Simulation summary

tetragonal barium titanate, hafnium substitutional on barium (Hf$_{Ba}$) by DD-RSH-CAM (remark: the perfect host is probably unstable at 0 K) → emission width at 300 K (hole capture at charge +1) 0.79 eV
lanthanum-doped ZrO$_{2}$ in the polar Pca2_1 phase, La on 6.25% of cation sites with compensating V_O on 1.56% of O sites, (001) epitaxial film, -3% biaxial strain, alloy modeled by one Zr$_{30}$La$_{2}$O$_{63}$ SQS by r²SCAN+rVV10 → mean Born effective charge of La 4.36 e, mean Born effective charge of Zr 5.36 e, mean Born effective charge of O -2.69 e
m-zirconia, rhodium substitutional on zirconium (Rh$_{Zr}$), net magnetization 1 μB (q = 0), 0 μB (q = -1) by HSE06 → transition level above valence band (0/-1) 1.81 eV, transition level below conduction band (0/-1) 3.48 eV
the gas-phase reaction TiCp(OtBu)3 → TiCp(OtBu)2 + OtBu by r²SCAN-D4//PBE0-D3(BJ) (remark: not checked against measurements) → bond dissociation enthalpy at 298 K 358.2 kJ/mol
molybdenite (molybdenum disulfide) (No. 194), arsenic substitutional on molybdenum (As$_{Mo}$) by HSE06 (remark: this method missed its lab check) → highest stable charge 0.00 e
gaseous InMe2(SiMe3), name: dimethyl(trimethylsilyl)indium by ωB97M-V//ωB97X-D3(BJ) → Si 3p share of the orbital emptied by vertical ionization 32 %, C 2p share of the orbital emptied by vertical ionization 29 %, In 5p share of the orbital emptied by vertical ionization 18 %, H 1s share of the orbital emptied by vertical ionization 8 %, root-mean-square radius of the orbital emptied by vertical ionization 2.3 Å
amorphous In-Ga-Zn oxide (In:Ga:Zn = 1:3:2), O atom (bonded to 2 Ga and 1 Zn; 3.23 Å from the defect) at an O vacancy (charge 0; the missing O was bonded to 1 In, 1 Ga and 2 Zn; nearest metals Ga at 1.5 Å, Zn at 1.5 Å, Zn at 2.3 Å, In at 2.7 Å and Ga at 3.4 Å) by r2SCAN (remark: not checked against measurements; a learned potential made the glass; with the core hole its sign may differ) → initial-state O 1s binding-energy shift (relative to its element's mean in the defect-free film) 0.07 eV, initial-state O 1s binding-energy shift (relative to the same atom without the defect) -0.17 eV
Pd$_{2}$Al$_{3}$ (No. 164), off-center O on the Pd site by RPBE (remark: not checked against measurements) → formation energy relative to that of O's most stable site (extreme Pd-rich limit, where a native defect costs no energy) 0.00 eV, formation energy relative to that of O's most stable site (extreme Al-rich limit, where a native defect costs no energy) 0.00 eV, formation energy relative to that of O's most stable site (chemical potentials midway between their two extremes) 0.00 eV
Al,Y-codoped m-ZrO$_{2}$ (P21/c), 6.25% Al and 6.25% Y per cation site, compensating V_O on 3.12% of O sites, 0 GPa, Zr$_{28}$Al$_{2}$Y$_{2}$O$_{62}$ quasirandom supercell, single configuration by PBEsol → mean static permittivity (at fixed strain) 19.9, lowest principal static permittivity (at fixed strain) 17.1, middle principal static permittivity (at fixed strain) 20.7, highest principal static permittivity (at fixed strain) 21.8
bare Mo(110), reaction C5H5* + H* → CpH (ligand's removal by adsorbed hydrogen; following CpH → C5H5* + H*), 1.12 nm² cell by rev-vdW-DF2//r²SCAN+rVV10 (remark: not checked against measurements) → reaction energy (to the separated products) 3.22 eV, reaction energy (to the adsorbed products, before desorption) 0.76 eV, desorption energy of the gaseous product 2.46 eV
Ga-doped wurtzite Al$_{0.75}$Sc$_{0.25}$N with Ga on 8.33% of cation sites, (0001) epitaxial film, -2% biaxial strain, alloy modeled by one Al$_{32}$Sc$_{12}$Ga$_{4}$N$_{48}$ SQS by LDA (remark: the same calculation in r2SCAN+rVV10 missed its lab check) → optical permittivity perpendicular to c 5.22, optical permittivity along c 5.46
amorphous HfO2 with 6.7 OH per nm², (cyclopentadienyl)tris(dimethylamido)hafnium adsorbed on a full inhibitor layer of butyl(dimethylamino)dimethylsilane (bound by SiMe2(nBu)(NMe2) + H* → SiC6H15* + C2H7N; 2.5 per nm²), less one molecule per cell,, 1.19 nm² cell by r²SCAN+rVV10 (remark: one patch of a glass that a learned potential made) → shortest distance from the molecule's C to the surface's H 2.52 Å, height of the precursor's Hf above the undisturbed layer's top heavy atom 1.1 Å, net Bader charge of the adsorbed molecule 0.02 e
a-In$_{2}$O$_{3}$, O atom (neighbours In at 2.06 Å (which has 4 O), In at 2.21 Å (4 O), In at 2.24 Å (5 O); 2.84 Å from the defect) at an O vacancy (charge 0; the missing O was bonded to 3 In; nearest metals In at 1.7 Å, In at 2.0 Å, In at 2.6 Å, In at 3.8 Å and In at 3.8 Å), convolved with a 1 eV broadening function, energies calibrated on the observed peak of ZnO by r²SCAN with half a core hole (remark: such values missed their lab check; a learned potential made the glass; it may ionize in a larger cell) → peak energy of the O K-edge absorption (5th of 5 peaks) 546.5 eV
Gd,Si-codoped m-HfO$_{2}$ (P21/c), 6.25% Gd and 3.12% Si per cation site, compensating V_O on 1.56% of O sites, 0 GPa, Hf$_{29}$Gd$_{2}$SiO$_{63}$ quasirandom supercell, single configuration by r²SCAN+rVV10 (remark: not checked against measurements) → Hill bulk modulus 185 GPa, Hill shear modulus 86 GPa
TaH2(NH3)Cp2 adsorbed on N-terminated ε-TaN(10-11) by rev-vdW-DF2 → longest Ta-H bond length within the adsorbate 2.02 Å, Ta-N bond length within the adsorbate 2.33 Å
gaseous NOI, name: iodooxonitrogen by ωB97M-V//ωB97X-D3(BJ) (remark: not checked against measurements; spin-contaminated; not a one-electron transition, so may not be a spectrum's first strong band) → anion vertical detachment energy (the anion is in loosely held pieces) 2.91 eV